C substituting for Si at the Σ3 (112)[1-10] symmetric tilt grain boundary in fluorite CoSi2, substituting on the most open Si site, one solute atom per 1.04 nm² / r2SCAN (remark: not checked against measurements) / energy of the segregated solute minus that of the solute on a substitutional site in bulk CoSi₂ -0.13 eV